Computed values

compound; case; theory; remark; enthalpy at 298 K relative to the separated reactants [kJ/mol]
pre-reactive complex in the gas-phase reaction of WCl5 with SiF(OSiH3)3 to give WCl4F and SiCl(OSiH3)3; "doublet; second reactant: a molecular model of a fluoride; surface modeled: silica"; PW6B95-D3(BJ)//ωB97X-D3(BJ); "not checked against measurements; strong spin-orbit coupling is left out"; -47.8
the product complex of the gas-phase ligand exchange RhCl(PF3)2 + Zn(C2H5)2 → Rh(C2H5)(PF3)2 + Zn(C2H5)Cl; singlet; PBE0-D3(BJ)//ωB97X-D3(BJ); not checked against measurements; -168.0
reactant complex of the gas-phase reaction Ru(C2H5)Cp(CO) + Si(OH)2(OSiH3)2 → RuH(OSi(OH)(OSiH3)2)(C2H5)Cp(CO); "singlet; second reactant: a molecular model of a geminal silanol; surface modeled: silica"; PBE0-D3(BJ)//ωB97X-D3(BJ); not checked against measurements; -42.9
reactant complex of the gas-phase abstraction Pt(CH3)2(cod) + CH3 → Pt(CH2)(CH3)(cod) + CH4; "doublet; cod: 1,5-cyclooctadiene"; ωB97M-V//ωB97X-D3(BJ); not checked against measurements; -30.7
prereaction complex for the addition MoO2Cl2(g) + CH3OH(g) → MoO(CH3O)(OH)Cl2(g); total electron spin 0; ωB97M-V//ωB97X-D3(BJ); not checked against measurements; -47.9
the reactant complex of the gas-phase oxidative addition Ru(acac)2(CO) + NH3 → RuH(acac)2(NH2)(CO); "singlet; acac: acetylacetonate"; PW6B95-D3(BJ)//ωB97X-D3(BJ); not checked against measurements; -113.5
reactant complex of the gas-phase ligand exchange CuCl + Al(N(CH3)2)3 → Cu(N(CH3)2) + Al(N(CH3)2)2Cl; total electron spin 0; r2SCAN-D4//ωB97X-D3(BJ); not checked against measurements; -198.8
reactant complex of the gas-phase oxidative addition Ir(acac)(CO) + SiH2Cl2 → IrH(SiHCl2)(acac)(CO); "singlet; acac: acetylacetonate"; r2SCAN-D4//ωB97X-D3(BJ); not checked against measurements; -98.1
an intermediate of the gas-phase ligand exchange WOCl4 + AlH3 → WH(O)Cl3 + AlH2Cl; singlet, with both the old and the new bonds; r2SCAN-D4//ωB97X-D3(BJ); not checked against measurements; -98.2
reactant complex of the gas-phase abstraction Ir(EtCp)(chd) + OH → Ir(cyclo[C(CH2CH2)CHCHCHCH])(chd) + H2O; "doublet; chd: 1,3-cyclohexadiene"; PW6B95-D3(BJ)//ωB97X-D3(BJ); not checked against measurements; -63.2
product complex of the gas-phase protolysis Ta((CH3)3CN)(N(CH3)2)3 + HCl → Ta((CH3)3CN)(N(CH3)2)2Cl + HN(CH3)2; total electron spin 0; r2SCAN-D4//ωB97X-D3(BJ); not checked against measurements; -154.3
product complex of the gas-phase ligand exchange Pt(CH3)3Cp + AlH3 → PtH(CH3)2Cp + AlH2(CH3); total electron spin 0; ωB97M-V//ωB97X-D3(BJ); not checked against measurements; -107.5
ligand-transfer intermediate in the gas-phase reaction NbBr5 + Al(CH3)2Cl → NbBr4Cl + Al(CH3)2Br; singlet, both breaking and forming bonds present; r2SCAN-D4//ωB97X-D3(BJ); not checked against measurements; -81.0
reactant complex of the gas-phase ligand exchange MoO2Br2 + Al(N(CH3)2)3 → MoO2(N(CH3)2)Br + Al(N(CH3)2)2Br; total electron spin 0; PBE0-D3(BJ)//ωB97X-D3(BJ); not checked against measurements; -131.1
reactant complex of the gas-phase reaction Ru(chd)(CO)2 + Si(NH2)4 → RuH(NHSi(NH2)3)(chd)(CO)2; "singlet; second reactant: a molecular model of an amino group; surface modeled: silicon nitride; chd: 1,3-cyclohexadiene"; r2SCAN-D4//ωB97X-D3(BJ); not checked against measurements; -106.5
the reactant complex of the gas-phase protolysis CuI + CH3OH → Cu(CH3O) + HI; singlet; PW6B95-D3(BJ)//ωB97X-D3(BJ); not checked against measurements; -99.4
post-reaction complex for the gas-phase ligand metathesis BBr3 + Zn(C2H5)2 → BBr2CH2CH3 + Zn(C2H5)Br; total electron spin 0; ωB97M-V//ωB97X-D3(BJ); not checked against measurements; -171.0
pre-reaction complex of the gas-phase ligand exchange RhCl(CO)2 + Al(CH3)3 → Rh(CH3)(CO)2 + Al(CH3)2Cl; total electron spin 0; r2SCAN-D4//ωB97X-D3(BJ); not checked against measurements; -138.2
an intermediate of the gas-phase ligand exchange Hf(CH3O)4 + BH3 → HfH(CH3O)3 + BH2OCH3; singlet, with both the old and the new bonds; r2SCAN-D4//ωB97X-D3(BJ); not checked against measurements; -140.5
ligand-transfer intermediate in the gas-phase reaction NbCl5 + Al(C2H5)3 → Nb(C2H5)Cl4 + Al(C2H5)2Cl; singlet, both breaking and forming bonds present; ωB97M-V//ωB97X-D3(BJ); not checked against measurements; -83.0
ligand-transfer intermediate in the gas-phase reaction SiBr4 + AlH3 → SiHBr3 + AlH2Br; singlet, both breaking and forming bonds present; PW6B95-D3(BJ)//ωB97X-D3(BJ); not checked against measurements; -9.6
product complex of the gas-phase silylation Pt(acac)2 + Si2H6 → Pt(SiH3)(acac) + SiH3OC(CH3)(CHC(CH3)(O)); "singlet; acac: acetylacetonate"; r2SCAN-D4//ωB97X-D3(BJ); not checked against measurements; -104.1
product complex of the gas-phase reaction Ru(EtCp)(dmpd) + Si(NH2)4 → Ru(NHSi(NH2)3)(dmpd) + EtCpH; "singlet; second reactant: a molecular model of an amino group; surface modeled: silicon nitride; EtCpH: 1-ethylcyclopentadiene, dmpd: 2,4-dimethylpentadienyl"; ωB97M-V//ωB97X-D3(BJ); not checked against measurements; 123.9
reactant complex of the gas-phase abstraction Ir(EtCp)(cod) + H → Ir(cyclo[C(CHCH3)CHCHCHCH])(cod) + H2; "doublet; cod: 1,5-cyclooctadiene"; r2SCAN-D4//ωB97X-D3(BJ); not checked against measurements; -1.8